We ran PBE on trigonal Ta3Mo2WN6 in P3, trigonal (remark: doubtful: it includes the strain energy of another functional's geometry) and found that its E_mix (ref. TaMoN2 and TaWN2, both P-6) is 1.031 meV per atom.